At the LAK + a Boltzmann-Landauer line model level, a polycrystalline fcc Au interconnect line with a 0.5 nm nonconducting liner (trench twice as deep as wide, 295 K, diffuse walls, grains as long as the conductor is wide) (remark: not checked against measurements; some of the line model's inputs missed their lab checks; the functionals differ widely on the bulk resistivity; the grain boundaries' resistance may not be converged; the grain boundaries' resistance may depend on the cell) shows a R/L at 8 nm trench width of 1550 Ω/μm, a R/L at 10 nm trench width of 807 Ω/μm, a R/L at 15 nm trench width of 261 Ω/μm, a R/L at 20 nm trench width of 122 Ω/μm and a R/L at 50 nm trench width of 13.0 Ω/μm. At the PBEsol with spin–orbit coupling + a Boltzmann-Landauer line model level, a polycrystalline fcc Ir interconnect line with a 1 nm nonconducting liner (trench twice as deep as wide, 295 K, diffuse walls, no grain boundaries) (remark: not checked against measurements; some of the line model's inputs missed their lab checks) shows a R/L at 12 nm trench width of 326 Ω/μm.